ZnBe<sub>2</sub>F<sub>6</sub> (C222), +2.4% biaxial strain in the (001) plane by DFT (PBEsol) => hole effective mass m<sub>h</sub>* harmonically averaged over directions 3.903 m_e, E<sub>strain</sub> 2.201 meV atom⁻¹, average in-plane stress (tensile positive) 1.054 GPa
SnZnO<sub>3</sub> (C2/m) by DFT (r2SCAN) (remark: doubtful) => hole effective mass m<sub>h</sub>* harmonically averaged over directions 2.966 m_e